LuTiSbO<sub>6</sub> (P312) / DFT (r2SCAN) / formation energy -2.81 eV/atom
Pr<sub>4</sub>N<sub>3</sub> (R-3m), (0001) slab / DFT (r2SCAN) / surface energy 0.80 J/m2
SrSn3S4 (R3m) / DFT (r2SCAN) / volume 27.5 Å³/atom
Ho<sub>3</sub>WB<sub>7</sub> (Cmcm) / DFT (r2SCAN) (remark: 4f moments left out) / magnetic moment 0.00 μB/atom
V<sub>3</sub>Mn<sub>3</sub>Si<sub>2</sub> (R3m) / DFT (r2SCAN) / bulk modulus 208 GPa
GeS<sub>2</sub> (I-42d) / strained cells' stresses (r2SCAN) / longitudinal modulus, as AMSET was given it 46 GPa
Mg2Ge2AsP3 (C2), (310) surface / DFT (r2SCAN) (remark: may be polar) / surface energy 0.88 J/m2
Ca<sub>3</sub>ZnO<sub>4</sub> (P4/mmm) / r2SCANh / calculated least direct gap 4.18 eV / density 4.06 g/cm³ / energy above competing phases 86 meV/atom
Cs<sub>3</sub>Nd(PO<sub>4</sub>)<sub>2</sub> (P2<sub>1</sub>/m) / DFT (r2SCAN) / density 5.08 g/cm³ / energy above competing phases -18 meV/atom
CePdGa6 (P4/mmm) / DFT (r2SCAN) / volume 18.7 Å³/atom
ZrTi2C (Cmmm) / r2SCAN, from the Fermi surface / mean plasma frequency 3.89 eV
Sc5Hf3N8 (R-3m), (01-12) surface / DFT (r2SCAN) / surface energy 1.56 J/m2